DFT results

formula; symmetry; system; theory; remark; result; experiment
Nb2O5; Pmmn; (010) surface, 6.4 Å film; PET-MAD-S 1.6 (machine-learned potential); -; γ_surf 0.79 J/m2; -
Bi1 Ca1 F1 Zn1; No. 129; Ca_Zn^{0} center, supercell of 32 atoms; r²SCAN0; -; "theoretical largest gap near E_F 1.774 eV; theoretical E_gap (HOMO-LUMO) 1.774 eV"; -
Ga1 In1 O3; No. 148; -; HSE06@PBE; -; theoretical E_gap 3.30 eV; Ga1 In1 O3 (β-Ga2O3 type, C2/m): band gap = 3.3 eV (approximate)
(0 1 0) Pt1 Si2 Ti1 surface; No. 26; 4.7 Å thick layer; r2SCAN meta-GGA; doubtful: it includes the strain energy of another functional's geometry; γ_surf 1.27 J/m2; -